Calculated properties

Compound & Space group & Case & Method & Remark & Result \\
\hline
AgS3O10 & C2/c & - & DFT (r2SCAN) & - & maximum local magnetic moment 0.49 μB; saturation magnetization 0.00 T; FM stabilisation energy against the most favourable competing order -26 meV per magnetic atom \\
chalcopyrite cadmium tin diarsenide & - & - & r2SCAN+rVV10 & 41% if the elements aren't told apart & largest {hkl} Wulff area fraction 28 % \\
Mg7Al2W4Mo4N18H2 & P-3m1 & - & r2SCAN+rVV10 & - & crystal density 7.51 g cm⁻³; energy relative to competing phases 26 meV atom⁻¹; E_coh 5.65 eV/atom \\
CrZrNb10Te16 & Pm & - & DFT (r2SCAN) & the magnetic order is undecided & maximum local magnetic moment 3.17 μB; saturation magnetization 0.00 T; magnitude of the spin polarisation of the Fermi-level density of states 0.00 %; FM stabilisation energy against the most favourable competing order -2 meV per magnetic atom \\
In3SeS4 & Cm & - & r2SCAN+rVV10 & - & atomic volume 24.9 A^3/atom \\
V3WRe4OsAl & I4/mmm & (107) surface & DFT (r2SCAN) & - & surface energy per unit area 3.61 J m⁻² \\
HgGa2O4(100) slab & Fd-3m & - & DFT (r2SCAN) & - & surface energy per unit area 0.83 J m⁻² \\
ScCoC2 & P4/nmm & - & DFT (r2SCAN) & - & atomic volume 10.0 A^3/atom \\
GeIrO4 & Cmmm & - & DFT (r2SCAN) & the magnetic order is undecided & net spin moment 0.00 Bohr magnetons per atom \\
Ca2Tl3InN(0001) slab & P3m1 & - & r2SCAN+rVV10 & - & surface energy per unit area 0.51 J m⁻² \\
BaIr2GaAl & P4/nmm & - & r2SCAN+rVV10 & - & enthalpy of formation -0.69 eV/atom \\
CaMg2Zr3N6 & R3m & - & DFT (r2SCAN) & - & donor level depth EC − ED (hydrogenic model) 47.9 meV; effective Bohr radius of a hydrogenic donor 5.0 Å; static permittivity εs in the screened Coulomb potential of a point charge 30.3 \\